crystal & space group & system & method & remark & electron effective mass [mₑ] \\
\hline
Mg1 S2 Sn1 & I$\bar{4}$2d & - & HSE & - & 0.49 \\
C$_6$H$_{11}$NO$_2$ & P$\bar{1}$ & - & rVV10 & doubtful: the cell isn't fully relaxed & 2.61 \\
Rb1 S2 Sc1 & P6$_3$/mmc & on the lattice of CsScS2 & r²SCAN & - & 0.76 \\
SrCaMgPAs & Cmc21 & +3.6% biaxial strain in the (100) plane & PBEsol+D3(BJ) & - & 0.15 \\
silver(I) hexafluoroantimonate & Fm$\bar{3}$m & - & SCAN+rVV10 & - & 0.58 \\
O1 Se1 Sn1 & P3$_1$ & -0.5% biaxial strain in the (0001) plane & r²SCAN & - & 0.28 \\
tetragonal lanthanum orthovanadate & - & +2% uniaxial strain along [100] & SOGGA & - & 1.20 \\
Mg1 Na1 Sb1 & P4/nmm & +1% uniaxial strain along [110] & GGA-PBEsol & - & 0.39 \\
layered lithium niobite & - & -3% uniaxial strain along [1-100] & mTASK & - & 1.24 \\
F6 Rb3 Sb1 & R3 & -1% biaxial strain in the (0001) plane & HSE & - & 1.68 \\
As1 Ir2 S2 Sb1 & P2$_1$ & +2.25% shear strain between [100] and [010] & r²SCAN & - & 0.46 \\
Co1 H6 Na1 Pb1 & Cm & - & GGA-PBEsol & doubtful & 0.75 \\